Computed values

According to r²SCAN+U, Zn2VO4 (space group Imma, No. 74) has a phonon mean free path at 50% cumulative lattice thermal conductivity at 300 K (BTE, r2SCAN+U) of 52.4 nm and a r2SCAN+U BTE 4ph share of heat-carrying phonon scattering at T = 300 K of 8.3 %.